{"compound": "monoclinic HfO₂", "system": "niobium–yttrium defect pair (Nb_Hf–Y_Hf), charge -1, spin 1/2, about C1 symmetry, nucleus: Hf with 7 O at 2.06 to 2.25 Å, 3.44 Å from the atom with the most spin", "method": "HSE06", "remark": "hardly checked against measurements for such a metal; the isotropic part lacks core polarization", "Hf-177 isotropic HFCC [MHz]": 7.76, "¹⁷⁷Hf dipolar HFC A_dip (A∥ = A_iso + 2A_dip) [MHz]": -0.18}